Calculated properties

formula; case; theory; remark; result
fcc Cu(111) roughened by a half-monolayer strip of its own atoms between two straight steps; steps about 13.1 Å apart, 66 Å² surface cell; LAK + Boltzmann transport; the same calculation in r2SCAN missed its lab check; "1 − p, with p the Fuchs specularity parameter (0 for specular reflection) 0.353; resistivity increase due to surface scattering times film thickness, per surface, for thick films, averaged over the direction of current flow 4.14 μΩ cm nm; thick-film resistivity increase times thickness per surface for current along [10-1], parallel to the steps 2.65 μΩ cm nm; thick-film resistivity increase times thickness per surface for current along [1-21], perpendicular to the steps 5.64 μΩ cm nm"
fcc Ir(100) with an ordered adlayer of one O atom per primitive surface cell; primitive surface cell; r2SCAN + Boltzmann transport; "this method missed its lab check; the layer's order was imposed; the layer has no moiré or disorder to scatter from"; "1 − p, with p the Fuchs specularity parameter (0 for specular reflection) 0.195; slope of film resistivity versus inverse thickness per surface, thick-film limit 1.44 μΩ cm nm"
H-covered fcc Rh(111), 8.0 H atoms nm⁻², random deposition followed by annealing; mean of 2 samples, 100 Å² surface cell; PBEsol + Boltzmann transport; the same calculation in r2SCAN missed its lab check; "1 − p, with p the Fuchs specularity parameter (0 for specular reflection) 0.670; slope of film resistivity versus inverse thickness per surface, thick-film limit 3.50 μΩ cm nm"
Si-terminated fluorite-type CoSi2(111) with one Ti adatom per surface cell; cut with its top layer 0.77 Å above the next (Co) layer, 147 Å² surface cell; LAK + Boltzmann transport; the same calculation in r2SCAN missed its lab check on pure metals; "1 − p, with p the Fuchs specularity parameter (0 for specular reflection) 0.561; slope of film resistivity versus inverse thickness per surface, thick-film limit 10.69 μΩ cm nm; σ_diff per defect 38.7 Å²; ρt (defective) − ρt (clean), scaled to an areal defect density of 1 nm⁻² 7.37 μΩ cm nm"